## diffusion of subsurface O toward the Co/Si-terminated CoSi(100) surface, the most weakly bound atom of an adsorbed layer of 10.3 O atoms/nm² (8 per cell), with the others left on the surface, from its most stable site 2.15 to 4.3 Å deep to that up to 2.15 Å deep
r²SCAN+rVV10 on rescaled rev-vdW-DF2 geometries results
remark: not checked against measurements; the slab may have a lower magnetic state; not the effective barrier, as the route passes a lower minimum that would trap the atom
energy of the saddle point relative to the starting site, without zero-point energy: 0.94 eV

## reaction AlH3(N(CH3)3)* → AlH3* + N(CH3)3* on Al/Ni-terminated NiAl(110) precovered with 3.2 PF3 per nm², 0.94 nm² cell
RPBE//rev-vdW-DF2 results
remark: no saddle was found on the path
peak energy of the proposed reaction pathway with respect to the adsorbed reactant: 0.48 eV
barrier along the proposed path, relative to the gas-phase reactant: -0.21 eV

## 2H-MoS2, phosphorus replacing sulfur adjacent to oxygen replacing sulfur (P_S–O_S), 2H polytype, at the measured lattice, charge -1, C3v symmetry, local vibrational mode: the highest of 3
r²SCAN results
ω_harm: 556 1/cm
ω_harm (¹⁶O→¹⁸O at defect O): 530 1/cm

## the aqueous cleavage of the Si-O bond of Si(OH)3-OSi(OH)3 (a cluster model of SiO2) by HF, 2 further explicit waters, etchant at 1 mol/L, associative path
LC-ωPBE-D3(BJ)/SMD//B3LYP-D4 results
remark: this method missed its lab check
ΔG‡ at 25 °C (maximum rise in G from the reactants or any prior minimum): 60.8 kJ mol⁻¹
log10 of the Eyring rate constant per bond (s⁻¹) at 25 °C and 1 M etchant: 2.1

## bare NiSi(010), in the setting Pnma, whose b is the shortest axis, C atom (bonded to 3 C) of intact adsorbed Ru(EtCp)2, coverage 0.44 per nm²
RPBE ΔSCF on r²SCAN+rVV10 geometries results
remark: not checked against measurements; the thin slab distorts; the surface is metastable, as it has a lower form; partly dissociated, with a bond stretched by over 18%
core-level C 1s binding-energy shift (relative to C bonded to 3 C and Ru in gaseous Ru(EtCp)2, after adding the adsorbate-free surface's work function): -1.32 eV

## amorphous indium gallium zinc oxide with an atomic ratio of In:Ga:Zn = 3:1:1, O atom (bonded to 4 In; to 3 In without the defect; 3.97 Å from the defect) at interstitial H (charge +1; as a hydroxyl; nearest metals Zn at 2.3 Å, In at 2.6 Å, In at 2.6 Å, In at 2.6 Å and In at 3.0 Å)
HSE06 on r²SCAN geometries results
remark: such values missed their lab check; a learned potential made the glass; the structure isn't a minimum in HSE06; includes a lasting rearrangement of the glass
¹⁷O quadrupole coupling C_Q (eQV_zz/h): 2.69 MHz

## diamond-cubic Ge, tin on a lattice site adjacent to nitrogen on a lattice site (Sn_Ge–N_Ge), net spin 1 μB at charge 0 and 0 μB at charge -1
HISS results
remark: this method missed its lab check
(0/1-) thermodynamic transition level above the valence band edge: 0.48 eV
(0/1-) thermodynamic transition level below the conduction band edge: 0.58 eV

## Ga-Zn-O in the amorphous phase (Ga:Zn at. ratio 2:1), O atom (neighbours Ga at 1.83 Å (which has 3 O), Zn at 1.90 Å (4 O), Zn at 1.97 Å (4 O); 1.8 Å from the defect) at an O vacancy with one H 3.5 Å away (charge -1; as H on metal; the missing O was bonded to 2 Ga and 1 Zn; the metals nearest to the vacant site are Ga at 1.3 Å, Ga at 1.8 Å, Zn at 2.1 Å, Ga at 3.2 Å and Ga at 3.5 Å)
LAK ΔSCF on r²SCAN geometries results
remark: not checked against measurements; a learned potential made the glass; metals trap two of the electrons; without the cell's charged background, about 0.2 eV higher per unit of positive charge
O 1s chemical shift in binding energy, referenced to the average of all O sites in the defect-free film: -1.32 eV

## CoSi2 in Fm-3m, cleavage through a sheet of Ru on Co sites in the (111) plane, fluorite-type structure, 2.05 Ru per nm² or 1 per 4 primitive cells of the plane, neutral cell, cut between atomic planes 1.53 Å apart, with Si outermost on both sides
r²SCAN results
remark: not checked against measurements
change in rigid work of separation per Ru atom relative to the pure crystal: -0.40 eV
maximum traction under rigid separation: 29.5 GPa
relative change in cohesive strength (peak traction) vs. the pure crystal: -4.0 %

## Nb in Im-3m, substitutional Ag solute on the Nb site at a coherent (112) twin boundary, after sliding sideways from the ideal structure
r²SCAN results
remark: not checked against measurements; the reference site may not be converged
E_seg at the site nearest the fault plane, negative for binding: -0.052 eV

## a CuInP2S6-type monolayer of AgLaP2Se6, relaxed from a polar start, dipole pointing down
LDA results
remark: not checked against measurements
lattice constant: 6.550 Å
thickness between the outermost atomic planes: 3.45 Å
vertical 2D polarization (up is positive): -2.47 pC/m
vacuum-to-vacuum electrostatic potential step (top minus bottom): -0.279 V

## PH3 on the bare copper (110) surface, coverage 0.93 per nm², intact
rev-vdW-DF2 results
remark: the same calculation in r2SCAN+rVV10 missed its lab check
binding energy to the surface (negative if bound): -0.92 eV

## silanol-terminated SiO2(101) in the α-cristobalite structure, α_OH = 4.9 OH/nm² (single silanols only), reaction O-Ni(C5H5)* + H2O + H2O → O-Ni(OH)* + CpH + H2O (co-reactant's ligand exchange; following O-H* + NiCp2 → O-Ni(C5H5)* + CpH; the grafted Ni is bonded to one O of the surface), 1.63 nm² cell
r²SCAN+rVV10 results
length of the longest of 5 scissile Ni–C bonds in the TS geometry: 2.26 Å
lower limit of the transition-state imaginary frequency: 1118 1/cm

## bare monoclinic WO3(001), reaction HfCl4 → HfCl3* + Cl* (dissociative adsorption), 1.08 nm² cell
RPBE//r²SCAN+rVV10 results
remark: not checked against measurements
binding energy before reaction (negative if bound): 0.24 eV
reaction energy relative to the separated reactants: 1.21 eV

## ZnMgSe2 in P-4m2, gold replacing magnesium (Au_Mg), an ordered alloy
DD-RSH-CAM results
remark: a lower state may be missing; this method missed its lab check on levels
zero-phonon line for electron capture in charge state 0: 2.36 eV
reorganization energy for electron capture by the q = 0 defect: 0.28 eV
mean phonon energy E_ph for capture of an electron by the 0 charge state: 28 meV
lower limit of the Huang-Rhys parameter for electron capture at q = 0: 9.9
classical electron capture barrier for charge state 0: 3.89 eV
PL band maximum ħω_max for radiative capture of a CBM electron in charge state 0: 2.08 eV

## θ-Al2O3 in C2/m, Hf on Al's site next to interstitial H, charge -1, spin 1/2, on the Al site with 6 O at a mean 1.93 Å, about Cs symmetry, nucleus: Al with 6 O at 1.86 to 2.06 Å, 3.13 Å from the atom with the most spin, mean of 2 alike
r²SCAN on HSE06 geometries results
²⁷Al nuclear quadrupole coupling constant (NQCC): 4.90 MHz
spin-up minus spin-down electron count in the atom's Voronoi cell: 0.004 electrons

## ZrHfO4 in P-1, interstitial potassium atom (K_i), an ordered alloy
DD-RSH-CAM results
remark: a lower state may be missing; the carriers may be the host's own; this method missed its lab check
(1+/0) thermodynamic transition level above the valence band edge: 5.54 eV
(1+/0) thermodynamic transition level below the conduction band edge: 0.99 eV

## aqueous cleavage of the Ge-Ge bond of Ge(OGeH3)3-GeH3 (a cluster model of germanium under its native oxide) by HF, 3 further explicit waters, etchant at 1 mol/L, associative path
ωB97M-V/C-PCM//B3LYP-D4 results
remark: this method missed its lab check
Gibbs free energy of the product complex relative to the separated reactants at 25 °C: 6.8 kJ mol⁻¹

## added W atom in a-SiCN:H (H content 39 at.%), charge 0, mean over cells
r²SCAN results
remark: the glass is a bond-switching model
Bader charge of W in the initial-state minimum before the hop: 1.48 e
net magnetic moment (spin) before the hop: 0.0 μ_B
W nearest-neighbor distance before migration: 1.70 Å
host strain energy at the start of the migration path: 10.35 eV

## rutile TiO2, interstitial hydrogen atom adjacent to aluminum replacing titanium (H_i–Al_Ti), charge 0, C1 symmetry, atom: the defect's Al, with 6 O and 1 H as neighbours
r²SCAN results
remark: the perfect host has unstable modes in r2SCAN
on-site force constant along the stiffest axis (all other atoms fixed): 20.7 eV/Å²
intermediate principal value of the onsite force-constant tensor Φ_ii (all other atoms clamped): 15.0 eV/Å²
lowest eigenvalue of the single-atom Hessian (all other atoms frozen): 12.5 eV/Å²

## HfO2 (amorphous, surface OH: 6.7 nm⁻²), band of the antisymmetric Hf-O stretch of OH bonded to two Hf (mixed with the Hf-O stretch of O bonded to two Hf; the lower in wavenumber of 2 such; 2 modes per cell) at the reacting site after the step O-HfCl3* + H2O → O-HfCl2(OH)* + HCl (earlier: HfCl4 binds at O-H and loses Cl as HCl), 1.2 nm² cell
GGA-PBEsol results
remark: one small patch, and a learned potential made the glass; the product may have lower forms
average length of the stretching bonds: 2.152 Å

## cubic ZnS, tantalum replacing zinc (Ta_Zn), with the pure elements as reservoirs
HSE06 results
remark: a hybrid suits this metal reservoir poorly; not checked against measurements
formation energy (E_F = E_g/2): 2.12 eV
q minimizing the formation energy E_f(q) at E_F = E_g/2 above the VBM: 1 e
ΔE_f(q = +3) with the Fermi energy at the VBM: -1.46 eV
ΔE_f(q = +2) with the Fermi energy at the VBM: -0.79 eV
ΔE_f(q = +1) with the Fermi energy at the VBM: 0.43 eV
ΔE_f(q = 0) with the Fermi energy at the VBM: 3.38 eV

## β-Si3N4, germanium replacing silicon adjacent to boron replacing silicon (Ge_Si–B_Si), charge 0, spin 1/2, about Cs symmetry, nucleus: N with 1 B at 1.69 Å, 1 Si at 1.81 Å and 1 Ge at 1.89 Å, with the most spin
DD-PBE0 on HSE06 geometries results
¹⁴N isotropic hyperfine coupling constant: 32.3 MHz
dipolar hyperfine coupling T of ¹⁴N (A∥ = A_iso + 2T): 37.3 MHz
e²Qq/h (¹⁴N): 2.98 MHz
spin-up minus spin-down electron count in the atom's Voronoi cell: 0.751 electrons

## gaseous CHF2I, name: difluoroiodomethane
binary-encounter-Bethe (BEB) theory on G0W0 levels//ωB97X-D3(BJ) results
remark: not checked against measurements
Maxwell-averaged electron ionisation rate coefficient ⟨σv⟩ at T_e = 2 eV: 2.7e-16 m³/s
Maxwell-averaged electron ionisation rate coefficient ⟨σv⟩ at T_e = 3 eV: 2.1e-15 m³/s
Maxwell-averaged electron ionisation rate coefficient ⟨σv⟩ at T_e = 5 eV: 1.3e-14 m³/s
Maxwell-averaged electron ionisation rate coefficient ⟨σv⟩ at T_e = 10 eV: 6.5e-14 m³/s

## Nb4N3 in I4/mmm, Cl bound to the Nb vacancy, the lowest of the inequivalent Nb sites, Cl next to 5 Nb and 8 N
PBEsol on rescaled r²SCAN geometries results
remark: not checked against measurements
interstitial Cl–vacancy binding energy without zero-point correction (positive = attractive): 2.67 eV
Cl–vacancy binding energy (relative to interstitial Cl, positive for attraction, with r2SCAN ZPE correction): 2.68 eV

## Ta(110) with 4.9 Cl per nm² on its terrace, etch step *TaOCl + *Cl → TaOCl2(g) (the Ta is an adatom, and takes Cl from the terrace), 1.23 nm² cell
rev-vdW-DF2//r²SCAN+rVV10 results
remark: not checked against measurements
surface reaction energy before product desorption: 0.43 eV

## amorphous In-Ga-Zn oxide (In:Ga:Zn = 2:1:2), Zn atom (bonded to 4 O at 1.91 to 2.02 Å), defect-free, quenched sample 7
r²SCAN with semicore states results
remark: such values missed their lab check; a learned potential made the glass
⁶⁷Zn C_Q: -23.3 MHz

## reaction Al(CH3CH(CH2)CH3)Cl* → AlCl* + CH3CH(CH2)CH3* on η2-CuAl(001)
non-spin-polarized r²SCAN+rVV10//rev-vdW-DF2 in VASP results
remark: the same calculation in rev-vdW-DF2 missed its lab check; these minima needn't be the lowest
forward activation energy from the local minimum immediately preceding the transition state: 0.604 eV
reverse activation energy relative to the adjacent product-side local minimum: 0.578 eV

## an extra Ta atom in organosilicate glass (SiCOH) with CH2 as a quarter of its bridges, mean over cells' lowest sites
r²SCAN results
remark: not checked against measurements; the glass is a bond-switching model
(3+/2+) thermodynamic transition level above the valence band edge: 0.17 eV
(2+/1+) thermodynamic transition level above the valence band edge: 0.82 eV
(1+/0) thermodynamic transition level above the valence band edge: 2.66 eV

## amorphous indium gallium zinc oxide with an atomic ratio of In:Ga:Zn = 5:1:3, O atom (bonded to 2 In and 1 Ga; 2.61 Å from the defect) at an O vacancy holding one H (charge -1; as H on metal; the missing O was bonded to 4 In; nearest metals In at 1.8 Å, In at 1.9 Å, In at 2.1 Å, In at 2.8 Å and Ga at 3.7 Å)
LAK on r²SCAN geometries results
remark: such values missed their lab check; a learned potential made the glass; it may ionize in a larger cell; metals trap two of the electrons, and in HSE06 such forms are almost never as stable as charge +1
¹⁷O quadrupole coupling C_Q (eQV_zz/h): 5.47 MHz

## bare AlN(10-10) surface, ordered monolayer of the carboxylic acid C12H25NO2 (R-COOH → RCOO* + H*, R = 11-aminoundecyl, H* on a surface anion)
r²SCAN+rVV10 on rev-vdW-DF2 geometries results
remark: not checked against measurements; a small difference, which magnifies errors
incremental reaction energy per added molecule (2.59 → 3.24 nm⁻², negative if exothermic): -5.9 eV
incremental reaction energy per added molecule (3.24 → 4.32 nm⁻², negative if exothermic): -3.3 eV

## Y-substituted polar orthorhombic HfO2 with Y on 6.25% of cation sites and 1.56% of the O sites vacant to compensate it, clamped to the polar phase's (111) plane at -1% biaxial strain, in its own lowest orientation, one quasi-random Hf30Y2O63 cell
r²SCAN+rVV10 results
volume per cation site: 33.15 Å^3
in-plane film stress, averaged over the two in-plane directions (tensile > 0): -3.6 GPa